## monoclinic zirconia, complex formed by Ta on the Zr site and Si on the Zr site, charge state +1
r²SCAN results
remark: such values missed their lab check, which had only other elements
initial-state Zr 3d binding-energy shift from the perfect crystal (one atom 2.9 Å from the defect's centre): 0.40 eV
initial-state Zr 3d binding-energy shift from the perfect crystal (one atom 4.0 Å from the defect's centre): 0.40 eV
initial-state Zr 3d binding-energy shift from the perfect crystal (one atom 4.5 Å from the defect's centre): 0.44 eV
initial-state Zr 3d binding-energy shift from the perfect crystal (one atom 4.7 Å from the defect's centre): 0.08 eV

## ordered Hf0.5Zr0.5O2 (Pc), complex formed by La on the Hf site and Al on the Hf site, -2 charge state, polar o-phase, Hf and Zr ordered on alternate (001) planes
r²SCAN results
remark: such values missed their lab check, which had only other elements
initial-state Zr 3d binding-energy shift from the perfect crystal (one atom 4.9 Å from the defect's centre): -0.54 eV